Computed values

Within a collision-limit estimate on CCSD(T)//PBE0-D3(BJ), the gas-phase reaction Zr(iBu)(OMe)3 → Zr(OMe)3 + iBu (remark: not checked against measurements) is found to have a log₁₀ of the upper-bound high-pressure-limit rate coefficient in s⁻¹ at 400 °C of -2.0.